Computed values

Task: estimate the ωB97X-D3(BJ) result for gaseous Nb(NH2)4 (name: tetraamidoniobium).
Answer: distance from central Nb to ligand N 1.989 angstrom, minimum N-Nb-N angle 107 ° and largest nitrogen–niobium–nitrogen bond angle 114 °

Task: estimate the r²SCAN+rVV10 result for isopropoxodimethylaluminium adsorbed on a full inhibitor layer of butanethiol (bound by BuSH → C4H9* + S* + ½ H2; 2.7 per nm²), less one molecule per cell, on clean (110) surface of tungsten (1.48 nm² supercell) (remark: not checked against measurements).
Answer: adsorption energy of the intact molecule, negative when bound -2.41 eV

Task: estimate the LDA on r²SCAN+rVV10 geometries result for a proton forming a bond with one N atom in the 180° (21-30) domain wall of wurtzite-structured GaN (IDB*-type boundary kinked every 2½ cells, advancing by displacement of its kinks, defect in the +1 charge state, 87 Å² of wall per defect) (remark: not checked against measurements; uncorrected for its images' field, which can attract the wall).
Answer: binding energy of the defect to the domain wall, positive for attraction 0.589 eV and abs(E_domain 1 − E_domain 2) of the defect 0.000 eV

Task: estimate the scalar-relativistic r²SCAN result for an isolated pair of neutral Pd and Os atoms (lowest electronic state found, the interaction energy over the bare nuclei's repulsion) (remark: not checked against measurements; lacks spin-orbit coupling, which matters here).
Answer: φ(r = 1.1 Å) 0.00328, φ(r = 1.2 Å) 0.00220, φ(r = 1.3 Å) 0.00145, φ(r = 1.4 Å) 0.000955, φ(r = 1.5 Å) 0.000609 and φ(r = 1.6 Å) 0.000375

Q: What does ωB97M-V//ωB97X-D3(BJ) give for the gas-phase dissociative ionization e⁻ + Ga(MeCp)Me2 → GaMe2⁺ + MeCp + 2 e⁻ (remark: not checked against measurements)?
A: The 0 K thermochemical threshold energy is 8.74 eV.

Q: What does ωB97M-V//ωB97X-D3(BJ) give for gaseous MoCl2Br3⁺ (singlet, cation of: tribromodichloromolybdenum) (remark: a ground state's spin is unsure)?
A: The singlet–triplet splitting ΔEST (triplet minus singlet, no ZPE) is 0.10 eV.

Q: What does DFT (r2SCAN) give for a Zn atom (neighbours O at 1.93, 1.97, 2.01 and 2.10 Å; nearest metal Zn at 3.05 Å; 4.52 Å from the defect) at an O vacancy holding one H (charge 0; as H on metal; the missing O was bonded to 2 Ga and 1 Zn; nearest metals Ga at 1.9 Å, Zn at 2.5 Å, Ga at 2.9 Å, Ga at 3.0 Å and In at 3.6 Å) in amorphous InGaZnO₄ (remark: a learned potential made the glass; this form is never the stable one in HSE06)?
A: The s-channel spin population in the atom's projector augmented-wave sphere is 0.003 electrons, the l = 1 projected spin population in the atom's PAW augmentation sphere is 0.003 electrons and the d-projected spin population within the atomic PAW sphere is 0.002 electrons.

Q: What does DFT (r2SCAN) give for an O atom (neighbours Ga at 1.87 Å (which has 4 O), Ga at 1.98 Å (3 O), Ga at 2.04 Å (5 O), In at 2.40 Å (6 O); 2.9 Å from the defect) at an O vacancy (charge +1; the missing O was bonded to 3 Ga; nearest metals Ga at 1.8 Å, Ga at 2.3 Å, Ga at 2.7 Å, Ga at 2.9 Å and Ga at 3.0 Å) in a-In-Ga-O (cation ratio In:Ga = 1:2) (remark: a learned potential made the glass; it may ionize in a larger cell; this form is never the stable one in HSE06)?
A: The s-channel spin population in the atom's projector augmented-wave sphere is 0.011 electrons and the l = 1 projected spin population in the atom's PAW augmentation sphere is 0.037 electrons.

Task: estimate the rev-vdW-DF2 result for MoBr3 adsorbed on Si-terminated tetragonal MoSi2(112) (remark: this method missed its lab check).
Answer: adsorption energy, with more negative values meaning stronger binding -5.16 eV and E_f [reference phases: Mo(s), HBr(g), H₂(g)] -4.28 eV

Q: What does DFT (r2SCAN) give for an O atom (bonded to 3 Ga; 2.66 Å from the defect) at interstitial H (charge -1; as H on metal; nearest metals Ga at 1.5 Å, Ga at 2.9 Å, Ga at 2.9 Å, Ga at 3.0 Å and Ga at 3.0 Å) in amorphous Ga₂O₃ (remark: not checked against measurements; a learned potential made the glass; usually not the lowest form at this charge; includes a lasting rearrangement of the glass; without the cell's charged background, about 0.2 eV higher per unit of positive charge; with the core hole its sign may differ)?
A: The initial-state contribution to the O 1s binding energy shift from the average over O atoms in the defect-free film is -0.39 eV and the initial-state O 1s core-level shift (CLS) from the same atom's binding energy in the pristine structure is 0.21 eV.

Q: What does rev-vdW-DF2//r²SCAN+rVV10 give for MeSO3H adsorbed on hydroxylated monoclinic HfO2(-111), with 2.3 terminal OH and 2.3 bridging OH per nm² (coverage 0.76 per nm², reacted: split into CH3SO3 (on Hf) and H (on O), 1 O-H bond opened) (remark: not checked against measurements; other products may be lower)?
A: The adsorption energy with surface reaction, referenced to the gas-phase molecule (exothermic negative) is -2.26 eV.

Q: What does rev-vdW-DF2 give for the bond-breaking step that turns adsorbed CH₃C(C)CH₃ into adsorbed CH₃C(C)CH₂ plus hydrogen adatom on Al/Ni-terminated NiAl(110) (remark: not checked against measurements)?
A: The surface reaction energy ΔE, each adsorbate in its own cell is 0.42 eV.

Task: estimate the PBEsol on HSE06 geometries result for a F(O)-Hᵢ pair in ordered Hf₀.₅Zr₀.₅O₂ (Pc, No. 7) (polar orthorhombic phase, Hf and Zr in alternate (001) planes, charge -1, spin 1/2, on the O site with 1 Hf and 2 Zr at a mean 2.11 Å, about C1 symmetry, nucleus: Zr with 6 O at 2.12 to 2.48 Å, 1 F at 2.15 Å and 1 H at 2.16 Å, with the most spin) (remark: this charge is never the stable one).
Answer: spin-up minus spin-down electron count in the atom's Voronoi cell 0.312 electrons

Task: estimate the rev-vdW-DF2 result for Ta(CH3C(CH2)(CH3)N)(N(CH3)2)3 adsorbed on Si-terminated TaSi2(10-12) (remark: this method missed its lab check).
Answer: ΔEf [Ta(s), CH₄(g), NH₃(g), H₂(g) reference] 5.51 eV

Task: estimate the ωB97M-V//r²SCAN+rVV10 result for pyridine adsorbed on α-cristobalite SiO2(101) with 4.9 Si-CH3 per nm² (adsorbed as the whole molecule, 0.61 per square nanometre) (remark: not checked against measurements).
Answer: Ead (negative values indicate attraction to the surface) -0.39 eV

Q: What does r²SCAN+rVV10 give for the band of the Mo-C stretch of C bonded to Mo and O (the higher in wavenumber of 2 such; one mode per cell) at the reacting site after the step Mo(CO)6 → Mo(CO)5* + CO on β-Si₃N₄(0001) with 6.0 NH₂/nm² and 6.0 NH/nm² (cell area 1.5 nm²) (remark: not checked against measurements; the product may have lower forms)?
A: The absolute IR intensity A per cell (E-field perpendicular to the surface) is 0.3 km/mol.